Simulation summary

| formula | symmetry | case | functional | remark | result |
|---|---|---|---|---|---|
| freestanding (011)-oriented HfO₂ thin film 8 cation layers thick, cut from the ferroelectric orthorhombic Pca2_1 phase | - | polar c direction, ε_∥ = +1.5% (biaxial), each 38 Å² cell carrying 1 extra OH⁻ on its positive surface and 1 extra H⁺ on its negative surface | one-shot HSE06 on r2SCAN+rVV10 orbitals and geometries | not checked against measurements | specific surface energy (mean of both faces, relative to the equally strained crystal and free H2O at 0 K) 1.15 J m-2; energy relative to the bulk monoclinic (P21/c) phase without strain and free H2O at 0 K 431.2 meV per cation; energy of the equally strained parent crystal relative to the unstrained bulk monoclinic (P21/c) phase 87.1 meV per cation; E_ads per charge pair put on the faces of the bare film by taking up H₂O (negative if favourable) -2.448 eV |
| PtSi | Pnma, no. 62 | (201) face, outer planes as cut: Si/Si/Pt/PtSi at depths of 0.0/0.3/0.6/0.9 Å, axes: 5.7 × 3.6 × 6.0 Å | r2SCAN+rVV10//rev-vdW-DF2 | not checked against measurements | specific surface energy (at mid-range chemical potentials) 1.97 J m-2 |
| freestanding (110)-oriented Hf₀.₅Zr₀.₅O₂ thin film 8 cation layers thick, cut from the ferroelectric orthorhombic Pca2_1 phase | - | c is the polar axis, cation planes alternate between Hf and Zr, 1×2 surface unit cell, nothing adsorbed | r2SCAN+rVV10 | not checked against measurements | specific surface energy (mean of both faces) 1.96 J m-2; E_rel (reference: bulk monoclinic P21/c) 602.9 meV per cation; ΔE_bulk of the parent phase relative to the m-phase (P21/c) 39.3 meV per cation; magnitude of the vacuum-level offset between the two faces 0.00 eV |
| freestanding (001)-oriented ZrO₂ thin film 8 cation layers thick, cut from the ferroelectric orthorhombic Pca2_1 phase | - | c-axis polarization, per 27 Å² cell: 1 extra F⁻ on the positive side, 1 F in place of O on the negative side | one-shot HSE06 on r2SCAN+rVV10 orbitals and geometries | not checked against measurements | specific surface energy (mean of both faces, relative to the crystal and free HF and H2O at 0 K) 0.95 J m-2; total energy referenced to the monoclinic (P21/c) bulk crystal and isolated HF and H₂O at T = 0 K 260.3 meV per cation; ΔE_bulk of the parent phase relative to the m-phase (P21/c) 62.4 meV per cation |